## MgZnSiO4 in Imma
PBEsol results
m$_{e}$*: 0.34 mₑ

## ordered AlP$_{0.5}$As$_{0.5}$ in I-42d
WC results
remark: doubtful
m$_{e}$*: 0.31 mₑ

## GaS$_{2}$SbTe in Cc
PBEsol results
remark: doubtful
m$_{e}$*: 0.62 mₑ

## Ca$_{4}$O$_{5}$Zn in I4
PBEsol results
m$_{e}$*: 0.41 mₑ

## ordered Hf$_{0.6}$Zr$_{0.4}$S$_{0.2}$Se$_{1.8}$ in Cm
optB88-vdW results
remark: doubtful
m$_{e}$*: 0.50 mₑ

## AsIrTe in Pca2$_{1}$
PBEsol results
m$_{e}$*: 0.65 mₑ

## BiSbSe$_{3}$ in Cm
BLYP+D3 results
m$_{e}$*: 0.16 mₑ

## AgZn2GaS4 in I-42m
r²SCAN+D4 results
m$_{e}$*: 0.19 mₑ

## F$_{6}$SrVZn in P312
HISS results
m$_{e}$*: 0.56 mₑ

## Y4Ag4SeS3Te4 in Pm
r²SCAN+D3(BJ) results
m$_{e}$*: 0.62 mₑ

## In$_{2}$N$_{3}$O$_{6}$Tl in C2
PBEsol results
m$_{e}$*: 0.77 mₑ

## Br$_{4}$CrLi in P2/m, isolated sheet, 1 layer
rVV10 results
m$_{e}$*: 1.14 mₑ

## ordered Sn$_{0.5}$Ge$_{0.5}$Bi$_{2}$Te$_{4}$ in P2/m, isolated sheet, 1 layer
HSEsol results
m$_{e}$*: 0.11 mₑ

## Sc2TiO5 in Cmcm
r2SCAN results
m$_{e}$*: 3.48 mₑ

## Al$_{6}$As$_{5}$P in C2
LDA results
m$_{e}$*: 0.31 mₑ

## alpha-zirconium chloronitride, isolated sheet, 2 layers
LDA results
m$_{e}$*: 0.32 mₑ

## Ba$_{2}$Lu$_{4}$O$_{9}$Sr in R32
BEEF-vdW results
m$_{e}$*: 0.48 mₑ

## Ag$_{3}$BrI$_{2}$ in Imm2
r²SCAN+D4 results
m$_{e}$*: 0.21 mₑ

## CdGa$_{2}$HfO$_{6}$ in P-3m1
GAM results
m$_{e}$*: 0.31 mₑ

## ordered Cd$_{0.25}$Hg$_{0.25}$Zn$_{0.5}$Se in Pm
r2SCAN results
m$_{e}$*: 0.08 mₑ

## BaN3Br in P21/m
PBEsol results
m$_{e}$*: 0.97 mₑ

## ordered Ag$_{2}$Si$_{0.5}$Ge$_{0.5}$S$_{3}$ in P2$_{1}$
r2SCAN results
m$_{e}$*: 0.25 mₑ

## ordered HfS$_{1.4}$Se$_{0.6}$ in Cm, isolated sheet, 2 layers
r²SCAN+D3(BJ) results
remark: doubtful
m$_{e}$*: 0.45 mₑ

## TiCl2 in R3m, sheet, 1 layer
HSE06+D3(BJ) results
m$_{e}$*: 1.57 mₑ